Computed values

HSE06 hybrid DFT gives an O vacancy with added NH near the interface of amorphous SiO2 on β-Ga2O3(-201) (1.0 Å into the β-Ga2O3 from interface 1) (remark: one site in one model; the passivant doesn't stay bonded at the defect; includes a wider rearrangement of the stack; an unsure charge correction; this method missed its lab check) a (+6/0) defect level above E_V of β-Ga2O3 of 1.61 eV.

HSE06 on r2SCAN geometries gives Cu dopant on the Si lattice site at the positive (interstitial) Frank partial in Si (Fd-3m, #227) (Burgers vector 1/3⟨111⟩, line along ⟨110⟩, fault plane (111), core structure: 5/7 ring, with every atom fourfold, one defect per 15.4 Å of line) (remark: not checked against measurements) an equilibrium charge state q at the dislocation core for E_F = E_VBM + E_g/2 of -1 e, a most stable charge state in the bulk with the Fermi level at mid-gap of -1 e, a charge transition level ε(+1/0) in the bulk, relative to the VBM of 0.17 eV, a charge transition level ε(0/-1) in the bulk, relative to the VBM of 0.45 eV and a charge transition level ε(-1/-2) in the bulk, relative to the VBM of 0.97 eV.

G0W0@ωB97X-D3(BJ)//ωB97X-D3(BJ) gives gaseous Al(SH)2 (name: bis(sulfanyl)aluminium) (remark: not checked against measurements) a negative of the energy of occupied level 1 relative to vacuum, counted from the highest, degenerate levels grouped of 8.3 eV, a negative of the energy of occupied level 2 relative to vacuum, counted from the highest, degenerate levels grouped of 9.9 eV, a negative of the energy of occupied level 3 relative to vacuum, counted from the highest, degenerate levels grouped of 10.6 eV, a negative of the energy of occupied level 4 relative to vacuum, counted from the highest, degenerate levels grouped of 11.1 eV, a negative of the energy of occupied level 5 relative to vacuum, counted from the highest, degenerate levels grouped of 11.5 eV and a negative of the energy of occupied level 6 relative to vacuum, counted from the highest, degenerate levels grouped of 12.5 eV.

DD-PBE0 on HSE06 geometries gives Sc on Al's site next to interstitial N in wurtzite AlN (P63mc) (charge +1, spin 1, about Cs symmetry, nucleus: N with 4 Al at 1.84 to 1.91 Å, 2.72 Å from the atom with the most spin, mean of 2 alike) an a_iso(¹⁴N) of 2.75 MHz, a dipolar hyperfine coupling T of ¹⁴N (A∥ = A_iso + 2T) of 0.89 MHz, a quadrupolar coupling constant C_Q for nitrogen-14 of -0.57 MHz and a spin density integrated over the atom's Voronoi cell of 0.029 electrons.

PBE0-D3(BJ) on r2SCAN+rVV10 geometries predicts that the reaction La-O + NH3 → La-NH2 + H-O of one molecule with one La-O bond in non-crystalline La2O3 (a single bond of length 2.55 Å selected for low TS energy, target La bound to 6 O, departing O bound to 4 La at 89°, 94° and 122° from the bond) (remark: barely checked against measurements; a learned potential made the glass; other bonds change too; probably about 0.2 eV too low, to judge by coupled cluster on molecules; the search is unsure in glasses with a metal; next to no barrier is left with zero-point energy; the attacked bond doesn't fully break) has a ΔE‡ relative to the molecule's lowest minimum beside the bond of 0.08 eV.

r2SCAN meta-GGA predicts that the V_O–La_Hf pair in ordered Hf0.5Zr0.5O2 (Pc, #7) (ferroelectric orthorhombic phase with alternating (001) planes of Hf and Zr, q = -3, at the O site neighboring 2 Hf at 2.04–2.13 Å and 1 Zr at 2.17 Å) (remark: the vacancy's electrons may be shared out unevenly) has a Bader charge on a single O atom at 3.0 Å from the defect centre of -1.35 e, an O Bader charge (mean of 2 atoms, 3.1 Å from defect centre) of -1.35 e, a Bader charge on a single Zr atom at 3.2 Å from the defect centre of 2.45 e, a Bader charge on a single O atom at 3.3 Å from the defect centre of -1.38 e, a Bader charge on a single Zr atom at 3.3 Å from the defect centre of 2.45 e and a Bader charge on a single O atom at 3.4 Å from the defect centre of -1.33 e.

RPBE//r2SCAN+rVV10 gives the etch step (*O)SiF3 + HCl(g) + NH3(g) → *OH + NH3(g) + SiClF3(g) (HCl breaking the last Si-O back bond, with NH3 as the proton's relay; once the site has reacted with 2 HF) on α-cristobalite SiO2(101) with 4.9 single silanols per nm² (1.63 nm² cell) (remark: not checked against measurements; a proton is already shared or passed in the adsorbed state) an E_coads (both molecules before reaction, negative when bound) of -1.04 eV.

r2SCAN+rVV10//rev-vdW-DF2 gives the decomposition of surface-bound H2O to surface-bound OH and H on Ru(0001) with 11.8 coadsorbed F atoms per nm² (cell cross-section 1.02 nm^2) (remark: the same calculation in rev-vdW-DF2 missed its lab check on clean surfaces' barriers; the barrier may be too high, as the path starts above the reactants' lowest state) an activation energy from the adsorbed reactant of 2.55 eV, a reverse activation barrier from the separately adsorbed products of 1.04 eV, a transition-state energy relative to the gas-phase reactant of 1.01 eV and a coverage-induced shift of the transition-state energy from its clean-surface value, both relative to the gas phase of 0.88 eV.

r2SCAN meta-GGA predicts that an O atom (bonded to 1 Ga and 3 Zn; 3.80 Å from the defect) at an O vacancy (charge +2; the missing O was bonded to 1 Ga and 3 Zn; nearest metals Ga at 2.0 Å, Zn at 2.1 Å, Zn at 2.7 Å, Zn at 2.8 Å and Ga at 3.4 Å) in amorphous In-Ga-Zn oxide (In:Ga:Zn = 1:3:6) (remark: not checked against measurements; a learned potential made the glass; without the cell's charged background, about 0.2 eV higher per unit of positive charge; with the core hole its sign may differ) has an initial-state O 1s binding energy relative to the average for oxygen in the defect-free film of 0.13 eV and an O 1s BE shift (initial state only, same atom, defective minus pristine) of 0.06 eV.

DD-r2SCAN gives an As_O center in α-Al2O3 (R-3c, #167) (M_tot = 0 μ_B at q = +3, M_tot = 1 μ_B at q = +2, metastable state at q = +2) (remark: it has rearranged away from the named sites; one charge is never the lowest (negative U)) a transition level ε(+3/+2) measured from the VBM of 5.52 eV and a transition level ε(+3/+2) measured down from the CBM of 4.63 eV.

r2SCAN meta-GGA gives interstitial Si in MoSi2 (I4/mmm) (remark: this method missed its lab check on diffusion in compounds; a lower path may exist; may not be converged with the cell's size) a Q∥c (formation plus migration), stoichiometric crystal at 300 °C of 7.78 eV.

binary-encounter-Bethe (BEB) theory on G0W0 levels//ωB97X-D3(BJ) predicts that gaseous RhO3 (name: rhodium trioxide) (remark: not checked against measurements; spin-contaminated) has an electron-impact TICS at 12 eV of 0.0548 Å², an electron-impact TICS at 15 eV of 0.681 Å², an electron-impact TICS at 20 eV of 2.42 Å², an electron-impact TICS at 30 eV of 5.17 Å², an electron-impact TICS at 50 eV of 7.89 Å² and an electron-impact TICS at 70 eV of 8.85 Å².

r2SCAN+rVV10//rev-vdW-DF2 gives the reaction SiH2Cl2* → SiH2Cl* + Cl* on Ru/Si-terminated CsCl-type RuSi(110) with 16.5 Ru per nm² preadsorbed (cell cross-section 0.97 nm^2) (remark: the same calculation in rev-vdW-DF2 missed its lab check on clean surfaces' barriers; the surface itself rearranges; the program warned about an electronic state; an adsorbed state may be short-lived; a lower path, on which other bonds change too, may exist; the path may rise further; only an estimate, as no saddle converged) a reverse activation barrier from the separately adsorbed products of 3.19 eV.

r2SCAN on r2SCAN+rVV10 geometries predicts that one H2 molecule in non-crystalline HfAl2O5 (deepest energy well in a single cell, centered 1.88 Å from the closest atom of the undisturbed matrix, with a closest contact of 2.10 Å between H and O) (remark: not checked against measurements; a learned potential made the glass; for the intact gas, which may also react with the glass) has an E(host + dissolved gas) − E(host) − E(free gas) of 0.67 eV.

harmonic transition-state theory on rev-vdW-DF2 predicts that the SiH3SiH2SiH2–H bond-breaking step Si3H8* → SiH3SiH2SiH2* + H* on Si-terminated Mo3Si(110) with 3.7 N(CH3)2 nm⁻² preadsorbed (cell cross-section 1.35 nm^2) (remark: this method missed its lab check on clean surfaces' barriers; the layer rearranges into a higher form than its reference, and a lower one may exist; an adsorbate has partly split; the search may have missed a lower arrangement of the layer) has a log10(k_f/s⁻¹) at 200 °C of 10.1, a log10(k_f/s⁻¹) at 300 °C of 10.5 and a log10(k_f/s⁻¹) at 400 °C of 10.8.

r2SCAN meta-GGA gives intergranular zinc diffusion along the Σ3(112)[1-10] symmetrical tilt boundary in fcc rhodium (remark: this method missed its lab check) an energy difference between substitutional Zn and the most stable state of Zn there of 0.00 eV, an energy of the Zn_Rh–V_Rh pair relative to the most stable Zn state there of 1.45 eV and a relative energy of the Zn interstitial or interstitialcy, referenced to the most stable Zn state there of 1.92 eV.